First-principles data

Within SevenNet-l3i5 (machine-learned potential), AlTaO4 in P-4m2 is found to have a formation energy of -2.68 eV per atom.
Within MACE-MPA-0+D3(BJ) (machine-learned potential), Al6GaP7 in No. 8 is found to have a lowest optical phonon at the zone centre (negative if imaginary) of 85.98 cm⁻¹.
Within PBEsol+D3, AuSn3 in No. 221 is found to have a volume of 23.2 Å³ per atom.
GaP3Sb2 in No. 156 was studied in PBE (remark: without LO-TO splitting), where its highest zone-center phonon frequency equals 388 cm⁻¹.